{"formula": "Ga3Al2P4Sb", "sg": "R3m", "xc": "r2SCAN meta-GGA", "wavenumber of the lowest-lying optical phonon at the Brillouin zone centre (negative if imaginary) [cm^-1]": 44.54}
{"formula": "tetragonal VGeAs", "sg": "I4mm, tetragonal", "xc": "HSEsol", "wavenumber of the lowest-lying optical phonon at the Brillouin zone centre (negative if imaginary) [cm^-1]": 179.7}
{"formula": "Au2Ge2BiSb", "sg": "Pm", "case": "+1% uniaxial strain along [001]", "xc": "DFT (PBEsol)", "wavenumber of the lowest-lying optical phonon at the Brillouin zone centre (negative if imaginary) [cm^-1]": 40.06}
{"formula": "rhombohedral Ti2CoAl3", "sg": "R-3m, rhombohedral", "case": "at 2 GPa", "xc": "SevenNet-l3i5 (machine-learned potential)", "wavenumber of the lowest-lying optical phonon at the Brillouin zone centre (negative if imaginary) [cm^-1]": 60.11}
{"formula": "orthorhombic Hf2MoN3", "sg": "Immm, orthorhombic", "xc": "PET-MAD-S 1.6 (machine-learned potential)", "wavenumber of the lowest-lying optical phonon at the Brillouin zone centre (negative if imaginary) [cm^-1]": -217.2}
{"formula": "trigonal Ca2Al2Se5", "sg": "P-3m1, trigonal", "case": "+0.5% biaxial strain in the (0001) plane", "xc": "rVV10", "wavenumber of the lowest-lying optical phonon at the Brillouin zone centre (negative if imaginary) [cm^-1]": 37.52}
{"formula": "LaBrI2", "sg": "Cmcm", "xc": "HSE06+D3", "wavenumber of the lowest-lying optical phonon at the Brillouin zone centre (negative if imaginary) [cm^-1]": 44.72}
{"formula": "tetragonal MgNiO2", "sg": "I41/amd, tetragonal", "xc": "rigid-ion Morse (force field)", "remark": "not the ground state", "wavenumber of the lowest-lying optical phonon at the Brillouin zone centre (negative if imaginary) [cm^-1]": 187.6}
{"formula": "Sn4SSe2Te", "sg": "C2/m", "case": "on the lattice of Pb4SSe2Te", "xc": "DFT (PBEsol)", "wavenumber of the lowest-lying optical phonon at the Brillouin zone centre (negative if imaginary) [cm^-1]": -75.07}
{"formula": "Mn2Fe7", "sg": "P-31m", "xc": "DFT (PBEsol)", "remark": "not the ground state; doubtful: the cells may be in different spin or electronic states, so their differences needn't come from the stated change", "wavenumber of the lowest-lying optical phonon at the Brillouin zone centre (negative if imaginary) [cm^-1]": 158.7}
{"formula": "ScGeSbS4", "sg": "R3m", "xc": "r²SCAN+rVV10", "wavenumber of the lowest-lying optical phonon at the Brillouin zone centre (negative if imaginary) [cm^-1]": 38.91}
{"formula": "tetragonal ScAuAg", "sg": "I4mm, tetragonal", "case": "+1% uniaxial strain along [110]", "xc": "HSE06 hybrid DFT", "wavenumber of the lowest-lying optical phonon at the Brillouin zone centre (negative if imaginary) [cm^-1]": 104.8}
{"formula": "gahnite (ZnAl2O4)", "case": "-3% biaxial strain in the (110) plane, other dimensions held", "xc": "r2SCAN meta-GGA", "wavenumber of the lowest-lying optical phonon at the Brillouin zone centre (negative if imaginary) [cm^-1]": 201.3, "average ε∞": 3.175, "mean long-wavelength refractive index": 1.782, "measured": "unstrained ZnAl2O4 (spinel, Fd-3m): refractive index = 1.805 (at 589 nm)"}
{"formula": "tetragonal GeSi4", "sg": "I-4m2, tetragonal", "case": "at 1 GPa", "xc": "r2SCAN meta-GGA", "wavenumber of the lowest-lying optical phonon at the Brillouin zone centre (negative if imaginary) [cm^-1]": 89.07}
{"formula": "tetragonal Y2AsO2", "sg": "I4/mmm, tetragonal", "xc": "WC", "wavenumber of the lowest-lying optical phonon at the Brillouin zone centre (negative if imaginary) [cm^-1]": 71.21}
{"formula": "Ga2B2AsP3", "sg": "Pm", "xc": "SevenNet-l3i5 (machine-learned potential)", "wavenumber of the lowest-lying optical phonon at the Brillouin zone centre (negative if imaginary) [cm^-1]": 87.71}